Pb₃Zr₅Te in P6₃/mcm, No. 193 / r2SCAN / incompressibility: 102 GPa
SnCaN₂ in Pna2₁, No. 33 / r2SCAN+rVV10 / incompressibility: 98 GPa
Ag16Cu8PdP7Se32 in P1 / r2SCAN / incompressibility: 43 GPa
Al₉Sb₈N in P1, No. 1 / r2SCAN / incompressibility: 58 GPa
AgYSi in P6̄2m, No. 189 / r2SCAN / incompressibility: 94 GPa
Hf9W4Fe in P63/mmc / r2SCAN / incompressibility: 145 GPa
V₅O₉ in P1, No. 1 / r2SCAN+U / incompressibility: 203 GPa
Co₃Mn₅ in Im3̄m, No. 229 / r2SCAN / incompressibility: 150 GPa